r2SCAN run on tetragonal spinel NiRh2O4 finished: crystal density = 7.12 g/cm3, energy relative to competing phases = 44 meV per atom, cohesive energy per atom = 4.77 eV atom⁻¹
r2SCAN run on Rb2Se2 [P-62m] finished: crystal density = 3.46 g/cm3, energy relative to competing phases = -35 meV per atom, cohesive energy per atom = 2.75 eV atom⁻¹
MS2 run on PtBe4Al [F-43m] finished: crystal density = 7.30 g/cm3, total DOS at the Fermi energy = 0.16 per eV per atom
HSE06 run on Li5Mn6O12 [P1] finished: crystal density = 4.21 g/cm3, energy relative to competing phases = 24 meV per atom